Formula, Space group, Functional, Electron effective mass [m_e]
K2NaRbAg2Bi2, Pm, BLYP, 0.15
Al7P2As3Sb2, No. 160, PBEsol, 0.34
Mg2Zn3Se5, No. 119, r2SCAN, 0.16
GaB3P4, Cm, r2SCAN, 0.32
K3VS2Se2, No. 35, r2SCAN, 3.87
MgAl2Se2S2, No. 3, r2SCAN+D3(BJ)-ATM, 0.40
MgZrIrIn, No. 216, SCAN, 1.05
LuBi3O4Br4, No. 107, r2SCAN+D3(BJ), 0.31